DFT results

crystal, space group, case, theory, defect formation energy without geometry optimisation [eV], change in total magnetization [Bohr magnetons]
triclinic Gd4 O12 Zr3, No. 2, "neutral Zr-site vacancy (VZr), 2i site at (0.15, 0.6, 0.33), Zr-rich conditions", DFT (r2SCAN), 18.16, 2